Computed values

Formula & Symmetry & Case & Functional & Remark & Result \\
\hline
Ge4TeSe7 & P3m1 & - & PBEsol & - & elastic Debye temperature 167.3 K \\
Ga6N5As & P31m & - & GAM & - & lowest optical phonon at the zone centre (negative if imaginary) 116.3 cm⁻¹ \\
Cu$_{2}$Te$_{2}$S & C2/m, monoclinic & keeping the Ag$_{2}$Te$_{2}$S lattice & r²SCAN & doubtful: a control may not isolate what it is meant to, or may not be quite as described & lowest optical phonon at the zone centre (negative if imaginary) 18.84 cm⁻¹ \\
ZrSi$_{2}$CGe$_{2}$ & Imm2, orthorhombic & +1.5% isotropic strain within the (100) plane & PBEsol & - & calculated band gap 0.00 eV \\
KLaTe$_{2}$ & R$\bar{3}$m, rhombohedral & - & DD-RSH-CAM & - & calculated smallest direct gap 3.231 eV \\
Ga$_{4}$P$_{2}$AsSb & P$\bar{4}$m2, tetragonal & keeping the In$_{4}$P$_{2}$AsSb lattice & r²SCAN & - & mean distance to the nearest neighbour 2.623 Å; mean distance from the Ga site to its 4 nearest neighbours 2.651 Å \\
MgZr & P-3m1 & - & r²SCAN & - & density of states within about 0.2 eV of the Fermi level 0.630 states/eV per atom; Drude plasma energy (mean over directions) 3.490 eV; Drude plasma energy (in the basal plane) 3.705 eV; Drude plasma energy (along c) 3.012 eV; resistivity times mean free path, ρλ (mean over directions) 20.05 10⁻¹⁶ Ω m²; resistivity times mean free path, ρλ (in the basal plane) 17.16 10⁻¹⁶ Ω m² \\
NaCdP & P6$_{3}$/mmc, hexagonal & - & r2SCAN+rVV10+SOC & - & formation energy -0.38 eV/atom \\